Simulation summary

At the DFT (r2SCAN) level, rhombohedral Pb3Sn2S3Se2 in R3m, rhombohedral shows a formation energy of -0.57 eV/atom.